Within LC-ωPBE-D3(BJ)/SMD//B3LYP-D4, the cleavage of the Zn–O bond of the Zn(OH)(H₂O)₂–OZn(OH)(H₂O)₂ cluster by HF in aqueous solution (model of In, Ga, Zn or Sn oxide, e.g. IGZO or ITO) (3 further explicit waters, etchant at 1 mol/L, an alternative to the lowest path found, a path on which the metal first binds the new group) (remark: this method missed its lab check; the metal has fewer neighbors than in many solids, so may react far more easily than its film; the metal may hold too few waters; ωB97M-V's barriers on metals are below measured ones; forms with a further bridge, which can be much lower, were left out) is found to have a maximum Gibbs energy rise from the reactants or any minimum to a later transition state at 25 °C of 30.2 kJ mol⁻¹.

Within RPBE//rev-vdW-DF2, CHCHCHCHCCH* → CHCHCH* + CHCCH* on Hf/N-terminated HfN(100) is found to have an intrinsic activation energy of the surface step, from the adsorbed reactant of 1.31 eV.

the aqueous oxidation of the Si-P bond of SiH2(OH)-PH2 (a cluster model of phosphorus-doped silicon) by H2O2 with HF (3 further explicit waters, etchant at 1 mol/L, its parts already together, multistep oxidation) was studied in ωB97M-V/C-PCM//B3LYP-D4 (remark: this method missed its lab check), where its maximum Gibbs energy rise from the reactants or any minimum to a later transition state at 25 °C equals 93.6 kJ mol⁻¹ and its log10 of the Eyring rate constant per bond (s⁻¹) at 25 °C and 1 M preassociated etchant equals -3.6.

Within r²SCAN+rVV10, one N2 molecule in amorphous ZrSiO4 (at one cell's lowest site, centred 2.47 Å from the nearest atom of the undisturbed glass, closest contact N to O 2.62 Å, at rest) (remark: a learned potential made the glass) is found to have a net molecular charge (Bader) of -0.03 e, a bond length of the molecule of 1.112 angstrom, a largest shift in position of a host atom of 0.22 angstrom and a glass strain energy of 0.13 eV.

Within rev-vdW-DF2, the band of the Si-O stretch of OH bonded to In and Si (one mode per cell) at the reacting site after the step In-O-H* + HfCl4 → In-O-HfCl3* + HCl (earlier: InMe3 binds at O-H and loses Me as CH4, then H2O replaces the grafted group's Me with OH, releasing CH4 (twice)) on hydroxylated α-cristobalite SiO₂(101) (single silanols, 4.9 OH/nm²) (1.6 nm² cell) (remark: not checked against measurements; the product may have lower forms) is found to have an IR intensity per cell with the field normal to the surface of 94 km/mol.

A Si atom (bonded to 3 O at 1.61 to 1.67 Å and 1 Si at 2.47 Å; 1.3 Å from the defect's centre; 5.0 Å into the amorphous SiO2 from the interface) at an O vacancy (charge 0; 4.9 Å into the amorphous SiO2 from the interface) in a stack of amorphous SiO₂ with a monoclinic HfO₂(001) overlayer was studied in PBEsol ΔSCF on HSE06 geometries (remark: atoms' shifts narrowly missed their lab check; one small model of the interface; the frozen core made Si's shifts 12% too large in test molecules), where its Si 2p BE shift vs. the same atom without the defect equals -0.48 eV, its ΔE_B^initial(Si 2p) vs. the same atom without the defect equals 0.02 eV and its core-hole screening contribution to the Si 2p shift with respect to the same atom in the absence of the defect equals -0.50 eV.

Within ωB97M-V/C-PCM//B3LYP-D4, HO₂⁻ cleavage of the Si–N bond in Si(NHSiH₃)F₂–NHSiH₃ (Si3N4 cluster model) in aqueous solution, without O–O bond scission (3 further explicit waters, etchant at 1 mol/L, associative path) (remark: this method missed its lab check; the change with temperature is unreliable; ωB97M-V's Si-N barriers are far below those from measured etch rates) is found to have a decadic logarithm of the Eyring–Polanyi rate per bond in s⁻¹ at 80 °C with etchant at 1 mol dm⁻³ of 5.5.

A surface Al atom (bonded to 4 O, and to O of the adsorbate; 1.7 Å below the adsorbate-free surface's top heavy atom) beside intact adsorbed Hf(OtBu)4 on am-Al₂O₃ with a surface OH concentration of 7.2 per nm² (coverage 0.45 per nm²) was studied in HSE06 ΔSCF on r²SCAN+rVV10 geometries (remark: its lab check passed, but had no case like this; one small patch, and a learned potential made the glass; the surface is metastable, as it has a lower form; partly dissociated, with a bond stretched by over 18%; its calibration, in a metal, may not carry over; a bond of the surface opens), where its E_B(Al 2p3/2) (adsorbate-free surface E_vac = 0, calibrated to one experimental line) equals 79.59 eV.

An O atom (bonded to 3 In and 1 Ga; 3.16 Å from the defect) at an O vacancy with one H 3.2 Å away (charge -1; as H on metal; the missing O was bonded to 4 In; the metals nearest to the vacant site are In at 1.8 Å, In at 1.8 Å, In at 2.4 Å, In at 3.8 Å and In at 3.8 Å) in amorphous In-Ga oxide (In:Ga = 3:1) was studied in DFT (r2SCAN) (remark: not checked against measurements; a learned potential made the glass; metals trap two of the electrons, and in HSE06 such forms are almost never as stable as charge +1; without the cell's charged background, about 0.2 eV higher per unit of positive charge; with the core hole its sign may differ), where its initial-state O 1s binding energy relative to the average for oxygen in the defect-free film equals 0.36 eV and its ΔE_B(O 1s, initial state) with respect to the same site in the defect-free cell equals -0.05 eV.

Within HSE06 on r²SCAN+rVV10 geometries, wurtzite AlN with Ca on 4.17% of the cation sites and Ge on 4.17% of the cation sites (stress-free, one quasi-random Al44Ca2Ge2N48 cell, lowest unconstrained path found for polarization reversal in 48 formula units) is found to have a theoretical VBM–CBM gap (at the transition state) of 4.46 eV.

A Zn atom (bonded to 4 O at 1.97 to 1.98 Å) in amorphous Ga-Zn oxide (Ga:Zn = 1:1) (defect-free, quenched sample 5) was studied in r²SCAN with semicore states (remark: such values missed their lab check; a learned potential made the glass), where its ⁶⁷Zn quadrupolar coupling constant C_Q equals 6.8 MHz.

Within r²SCAN+rVV10, a surface Mo atom (bonded to 10 Mo, and to 2 C and Ni of the adsorbate; 0.2 Å above the adsorbate-free surface's top heavy atom; one of 3 alike) beside intact adsorbed NiCp2 on adsorbate-free Mo(110) (coverage 0.89 per nm²) (remark: partly dissociated, with a bond stretched by over 18%; at best metastable, as a reacted form is lower) is found to have a Mo-Mo bond length (min) of 2.68 angstrom, a largest bonded Mo–Mo distance of 3.21 angstrom, a length of the shortest molybdenum–carbon bond to the adsorbate of 2.37 angstrom, a longest Mo–C bond length to the adsorbate of 2.38 angstrom and a surface–adsorbate Mo–Ni bond length of 2.84 angstrom.

One triplet O2 molecule in Ta₂O₅ glass (at one cell's lowest site, centred 2.5 Å from the nearest atom of the undisturbed glass, closest contact O to O 2.65 Å, at rest) was studied in r²SCAN+rVV10 (remark: a learned potential made the glass; the search can miss sites where the gas takes an electron or reacts), where its net molecular charge (Bader) equals -0.02 e, its proportion of the isolated molecule's spin that remains localised on it equals 0.98, its bond length of the molecule equals 1.223 angstrom, its largest shift in position of a host atom equals 0.22 angstrom and its glass strain energy equals 0.07 eV.

F occupying an interstitial site under the Si-terminated (101̄1) surface of hex-MoSi₂ (the most weakly bound atom of an adsorbed layer of 5.6 F atoms/nm² (4 per cell), with the others left on the surface, most stable site 2.15 to 4.3 Å deep) was studied in rev-vdW-DF2 (remark: this method missed its lab check on pure metals; metastable, as a structure with a displaced host atom lies lower), where its relative energy vs. surface F equals 4.86 eV.

Within harmonic transition-state theory on optB88-vdW//rev-vdW-DF2, the reaction SiH3Cl* → SiH2Cl* + H* on Si-terminated tetragonal WSi2(112) precovered with 8.0 Cl per nm² (1.24 nm² cell) (remark: the same calculation in rev-vdW-DF2 missed its lab check on clean surfaces' barriers; the surface itself rearranges; the layer has a lower arrangement that the search missed; the layer rearranges into a higher form than its reference, and a lower one may exist; may include a further rebuilding of the surface) is found to have a log10(k_1/s⁻¹), forward step, T = 200 °C of -2.7, a log10(k_1/s⁻¹), forward step, T = 300 °C of -0.2 and a log10(k_1/s⁻¹), forward step, T = 400 °C of 1.6.

Within transition-state theory with Eckart tunneling on ωB97M-V//ωB97X-D3(BJ) (ωB97X-V for some structures), WOF₄ + HF → W(OH)F₅ (addition, gas phase) (remark: not checked against measurements; may be far slower at low pressure) is found to have a high-pressure-limit log₁₀(reaction efficiency per collision) at 100 °C of -12.3, a high-pressure-limit log₁₀(reaction efficiency per collision) at 200 °C of -10.6, a high-pressure-limit log₁₀(reaction efficiency per collision) at 300 °C of -9.4 and a high-pressure-limit log₁₀(reaction efficiency per collision) at 400 °C of -8.6.

Within RPBE//rev-vdW-DF2, adsorbed HCOOH → adsorbed CHOH + adsorbed O on Ru(101̄5) bearing 2.4 Me-amd ligands per nm² (1.69 nm² cell, Me-amd: N,N'-dimethylacetamidinate) (remark: not checked against measurements) is found to have a reaction energy relative to isolated adsorbed species, without coadsorbate interactions of 0.42 eV.

the transition state for the gas-phase protolysis reaction RuF₅ + HBr → RuBrF₄ + HF (quartet path) was studied in ωB97X-D3(BJ), where its breaking Ru–F bond length equals 1.96 angstrom, its Mayer bond order of the scissile ruthenium–fluorine bond equals 0.58, its breaking H–Br bond length equals 1.57 angstrom, its Mayer bond order of the scissile hydrogen–bromine bond equals 0.67, its d(Ru–Br) of the forming bond equals 2.57 angstrom and its MBO of the forming Ru–Br bond equals 0.70.

Within PBEsol on r²SCAN+rVV10 geometries, Si(Hf) substitutional point defect at the 180° domain wall with (100) wall plane in FE orthorhombic Pca2_1 HfO₂ (with the tetragonal pattern reversed and the polar layers in register, charge 0, defect at (0, 0, 0) of the non-polar parent's cell, one defect per 51 Å² of wall, wall moving with oxygen crossing the cation plane) (remark: not checked against measurements) is found to have an E_b of the pristine domain wall (same wall area) of 0.103 eV.

polar orthorhombic (Pca21) ZrO2 (clamped to the polar phase's (101) plane at -2% biaxial strain, in its own lowest orientation) was studied in DFT (PBEsol) (remark: not checked against measurements), where its ΔE relative to the polar Pca2_1 film equals 0.0 meV per formula unit.

a bilayer of PtSSe (Se-Pt-S from the bottom) on PtSe2 sliding from AbC AbC to AbC BcA stacking (sites lettered from the bottom, anions in capitals, strained to a common lattice) was studied in optB86b-vdW (remark: not checked against measurements; sensitive to the choice of valence shells), where its E_b in AbC AbC stacking equals 24.14 meV/Å^2, its energy barrier for sliding out of AbC AbC stacking equals 42.51 meV per unit cell, its sliding energy barrier per unit area, starting from AbC AbC stacking equals 3.652 meV/Å^2, its E_b for sliding from AbC BcA stacking equals 10.38 meV per unit cell and its maximum lateral shear stress between the layers, starting from AbC AbC stacking equals 861 MPa.

An unsupported Ø 0.42 nm nanowire with [001] axial orientation, made of zirconium disilicide (space group Cmcm) (3 atoms per repeat, as ZrSi2) was studied in RPBE on rescaled r²SCAN geometries (remark: another spin state competes), where its Fermi-level DOS per atom equals 0.823 states/(eV atom).

Within DFT (PBEsol), Al solute substituting for Nb at the screw dislocation with Burgers vector 1/2⟨111⟩ in niobium (space group Im3̄m) (Burgers vector 1/2⟨111⟩, line along ⟨111⟩, one defect per 8.5 Å of line) is found to have a d_NN(Al) in the bulk of 2.83 angstrom and a Löwdin atomic charge on Al (bulk) of -0.59 e.

the reaction H2O2* → 2 OH* on Rh(111) precovered with 3.0 CH2CHCH2 per nm² (1.01 nm² cell) was studied in r²SCAN+rVV10//rev-vdW-DF2 (remark: the same calculation in rev-vdW-DF2 missed its lab check on clean surfaces' barriers; any barrier to entering the layer is left out; the slab's lower magnetic state isn't used), where its saddle-point energy with respect to the gaseous reactant equals -0.66 eV.